First-principles data

Compound & Space group & System & Method & Substitution energy [eV] \\
\hline
Sr$_{3}$BSbO$_{3}$ & P6$_{3}$/mmc, no. 194 & selenium replacing antimony ($\mathrm{Se_{Sb}}$), 1/6 substitution & r2SCAN meta-GGA & 0.05 \\
SrMo6Se8 & R-3 & Cr substituting for Mo, 1 in 12 & DFT (PBEsol) & 0.34 \\